crystal, space group, system, functional, result
AsGa₃In₃P₅, Cm, superlattice with a 2 + 2 repeat, GGA-PBEsol, mean distance from In to its 4 nearest neighbours 2.518 Å; mean distance from Ga to its 4 nearest neighbours 2.418 Å
KLaSb, Imm2, -, GGA-PBE, density of states within about 0.4 eV of the Fermi level 0.632 states/eV per atom